Simulation summary

rev-vdW-DF2 predicts that solid Lu(C12H22NO2)3 (C12H22NO2 has SMILES CCC(C=C([O-])C(C)(C)C)=NCCOC) (molecular crystal, space group P21/c, 4 formula units per primitive cell, hypothetical packing copied from the Er analogue) has an average Lu–O bond length of 2.229 angstrom, an average Lu–N bond length of 2.441 angstrom, a shortest intermolecular d(O···H) of 2.38 angstrom, a nearest H–H distance between neighbouring molecules of 2.15 angstrom and a shortest intermolecular d(C···H) of 2.73 angstrom.